{"formula": "amorphous indium-zinc oxide (2:1 In:Zn)", "case": "In atom (bonded to 5 O and 1 H; to 6 O without the defect; 1.90 Å from the defect) at an O vacancy with one H 3.8 Å away (charge -1; as H on metal; the missing O was bonded to 3 In and 1 Zn; the metals nearest to the vacant site are Zn at 1.8 Å, In at 1.8 Å, In at 2.2 Å, Zn at 2.9 Å and In at 3.2 Å)", "xc": "LAK on r²SCAN geometries", "remark": "such values missed their lab check, which had only other elements; a learned potential made the glass; it may ionize in a larger cell; metals trap two of the electrons, and in HSE06 such forms are almost never as stable as charge +1", "¹¹⁵In nuclear quadrupole coupling constant (C_Q) [MHz]": 123}
{"formula": "amorphous indium-zinc oxide (5:1 In:Zn)", "case": "In atom (bonded to 6 O at 2.08 to 2.26 Å), quenched structure 7, no defects", "xc": "r²SCAN with semicore states", "remark": "such values missed their lab check, which had only other elements; a learned potential made the glass", "¹¹⁵In nuclear quadrupole coupling constant (C_Q) [MHz]": -176}
{"formula": "amorphous indium-gallium oxide (1:1 In:Ga)", "case": "In atom (bonded to 5 O at 2.06 to 2.35 Å), quenched structure 5, no defects", "xc": "r²SCAN with semicore states", "remark": "such values missed their lab check, which had only other elements; a learned potential made the glass", "¹¹⁵In nuclear quadrupole coupling constant (C_Q) [MHz]": 147}
{"formula": "amorphous In-Ga oxide (In:Ga = 3:1)", "case": "In atom (with a share of the trapped electrons; neighbours O at 2.15, 2.17, 2.21 and 2.27 Å; nearest metal In at 3.02 Å; 1.74 Å from the defect) at an O vacancy holding one H (charge -1; as H on metal; the missing O was bonded to 4 In; nearest metals In at 1.7 Å, In at 2.3 Å, In at 2.4 Å, In at 2.7 Å and In at 3.2 Å)", "xc": "HSE06 on r²SCAN geometries", "remark": "such values missed their lab check, which had only other elements; a learned potential made the glass; it may ionize in a larger cell; metals trap two of the electrons, and in HSE06 such forms are almost never as stable as charge +1", "¹¹⁵In nuclear quadrupole coupling constant (C_Q) [MHz]": -237, "EFG asymmetry parameter η": 0.69}
{"formula": "amorphous indium-gallium oxide (2:1 In:Ga)", "case": "In atom (bonded to 5 O at 2.05 to 2.23 Å), quenched structure 6, no defects", "xc": "r²SCAN with semicore states", "remark": "such values missed their lab check, which had only other elements; a learned potential made the glass; the sign means little, as η is near 1", "¹¹⁵In nuclear quadrupole coupling constant (C_Q) [MHz]": 295}
{"formula": "a-InGaZnO (In:Ga:Zn = 1:1:2)", "case": "In atom (bonded to 6 O at 2.07 to 2.27 Å), quenched structure 8, no defects", "xc": "r²SCAN with semicore states", "remark": "such values missed their lab check, which had only other elements; a learned potential made the glass", "¹¹⁵In nuclear quadrupole coupling constant (C_Q) [MHz]": 169}
{"formula": "amorphous In-Ga-Zn oxide (In:Ga:Zn = 4:1:1)", "case": "In atom (bonded to 6 O; 2.71 Å from the defect) at an O vacancy holding two H (charge +2; as one H on metal and a hydroxyl; the missing O was bonded to 3 In and 1 Zn; nearest metals In at 2.1 Å, In at 2.3 Å, Zn at 2.3 Å, In at 2.6 Å and Ga at 3.3 Å)", "xc": "r2SCAN", "remark": "such values missed their lab check, which had only other elements; a learned potential made the glass", "¹¹⁵In nuclear quadrupole coupling constant (C_Q) [MHz]": -146, "EFG asymmetry parameter η": 0.62}
{"formula": "amorphous In2O3", "case": "In atom (bonded to 6 O at 2.13 to 2.25 Å), quenched structure 6, no defects", "xc": "LAK on r²SCAN geometries", "remark": "such values missed their lab check, which had only other elements; a learned potential made the glass", "¹¹⁵In nuclear quadrupole coupling constant (C_Q) [MHz]": -155}
{"formula": "a-InGaZnO (In:Ga:Zn = 3:2:1)", "case": "In atom (bonded to 6 O; 2.71 Å from the defect) at interstitial H (charge +1; as a hydroxyl; nearest metals In at 2.6 Å, In at 2.7 Å, In at 2.7 Å, Ga at 2.8 Å and In at 3.0 Å)", "xc": "LAK on r²SCAN geometries", "remark": "such values missed their lab check, which had only other elements; a learned potential made the glass; the sign means little, as η is near 1", "¹¹⁵In nuclear quadrupole coupling constant (C_Q) [MHz]": -205}
{"formula": "a-InGaZnO (In:Ga:Zn = 3:1:1)", "case": "In atom (bonded to 5 O; to 6 O without the defect; 2.76 Å from the defect) at an O vacancy (charge +2; the missing O was bonded to 4 In; nearest metals In at 2.2 Å, In at 2.4 Å, In at 2.5 Å, In at 2.8 Å and Zn at 3.3 Å)", "xc": "LAK on r²SCAN geometries", "remark": "such values missed their lab check, which had only other elements; a learned potential made the glass; includes a lasting rearrangement of the glass", "¹¹⁵In nuclear quadrupole coupling constant (C_Q) [MHz]": 302}
{"formula": "melt-quenched amorphous InGaZnO4 (quench rate 3 K/ps)", "case": "In atom (bonded to 6 O; 3.71 Å from the defect) at an O vacancy holding one H (charge -1; as H on metal; the missing O was bonded to 2 Ga and 2 Zn; nearest metals Ga at 1.6 Å, Zn at 1.7 Å, Zn at 2.0 Å, Ga at 2.5 Å and Zn at 3.4 Å)", "xc": "r2SCAN", "remark": "such values missed their lab check, which had only other elements; a learned potential made the glass; it may ionize in a larger cell; metals trap two of the electrons, and in HSE06 such forms are almost never as stable as charge +1", "¹¹⁵In nuclear quadrupole coupling constant (C_Q) [MHz]": 244, "EFG asymmetry parameter η": 0.15}
{"formula": "a-InGaZnO (In:Ga:Zn = 2:3:1)", "case": "In atom (bonded to 6 O; 3.89 Å from the defect) at an O vacancy holding one H (charge +1; as H on metal; the missing O was bonded to 1 In, 2 Ga and 1 Zn; nearest metals Ga at 1.8 Å, Zn at 2.2 Å, In at 2.4 Å, Ga at 3.1 Å and Zn at 3.5 Å)", "xc": "HSE06 on r²SCAN geometries", "remark": "such values missed their lab check, which had only other elements; a learned potential made the glass; includes a lasting rearrangement of the glass", "¹¹⁵In nuclear quadrupole coupling constant (C_Q) [MHz]": 220}
{"formula": "a-InGaZnO (In:Ga:Zn = 10:1:1)", "case": "In atom (bonded to 5 O; 3.28 Å from the defect) at an O vacancy (charge +2; the missing O was bonded to 2 In and 1 Ga; nearest metals Ga at 1.3 Å, In at 2.4 Å, In at 2.5 Å, Zn at 2.9 Å and In at 3.3 Å)", "xc": "r2SCAN", "remark": "such values missed their lab check, which had only other elements; a learned potential made the glass; includes a lasting rearrangement of the glass", "¹¹⁵In nuclear quadrupole coupling constant (C_Q) [MHz]": 245, "EFG asymmetry parameter η": 0.48}
{"formula": "amorphous In-Zn oxide (In:Zn = 1:2)", "case": "In atom (bonded to 5 O; 3.67 Å from the defect) at interstitial H (charge +1; as a hydroxyl; nearest metals Zn at 2.2 Å, In at 2.5 Å, In at 2.7 Å, Zn at 2.8 Å and Zn at 2.9 Å)", "xc": "r2SCAN", "remark": "such values missed their lab check, which had only other elements; a learned potential made the glass", "¹¹⁵In nuclear quadrupole coupling constant (C_Q) [MHz]": -169, "EFG asymmetry parameter η": 0.81}